- alpha-quartz SiO2, complex of sulfur incorporated on the oxygen sublattice and zirconium incorporated on the silicon sublattice, charge -1, spin 1/2, about C1 symmetry, nucleus: S with 1 Si at 2.02 Å and 1 Zr at 2.47 Å, part of the defect, 2.47 Å from the atom with the most spin: HSE (remark: the isotropic part lacks core polarization) isotropic ³³S hyperfine coupling a -3.51 MHz, axial ³³S hyperfine coupling b (A∥ = a + 2b) 4.78 MHz